Formula, System, Functional, Remark, Result
"clean Si(001)-2×1, strained by −1.5% in its plane", "neutral As atom on Si's site, in-plane supercell area of 2.29 nm²", rev-vdW-DF2//r2SCAN+rVV10, r2SCAN+rVV10 missed its lab check; a carrier lies partly on the slab's underside; may include the trapping of the dopant's carrier, "ΔE_seg, 9th-to-6th-layer, negative = favorable -0.1 eV"
"clean Si(001)-2×1, strained by +3.0% in its plane", "neutral C atom on Si's site, in-plane supercell area of 2.51 nm²", r2SCAN+rVV10, this method missed its lab check; a bare dimer is flat rather than buckled in some state; on this stretched face a flat dimer may be lower, "ΔE_seg, 9th-to-6th-layer, negative = favorable -0.05 eV"
"clean Ge(001)-2×1, strained by −3.0% in its plane", "neutral Ga atom on Ge's site, 1.20 nm² cell", HSE06-D3(BJ)//r2SCAN+rVV10, r2SCAN+rVV10 missed its lab check, E(layer 6) − E(layer 9) -0.02 eV